Calculated properties

rev-vdW-DF2 gives Mo(110): cyclo[C(CH3)CH2CH2CH2CH2CH2]* → cyclo[C(CH3)CH2CH2CH2CH2CH]* + H* a C-H distance in the transition state (breaking bond) of 1.49 Å, a magnitude of the transition state's imaginary frequency (rigid slab) of 763 cm-1, a net Bader charge on the adsorbate in the transition state of -0.52 e and a zero-point correction to the forward barrier of -0.12 eV.
rev-vdW-DF2 predicts that *CH3CNHCH2 → *CH3CNHCH + *H over Ru(10-15) has a C-H distance in the transition state (breaking bond) of 1.38 Å, a magnitude of the transition state's imaginary frequency (rigid slab) of 515 cm-1, a net Bader charge on the adsorbate in the transition state of -0.47 e and a zero-point correction to the forward barrier of -0.19 eV.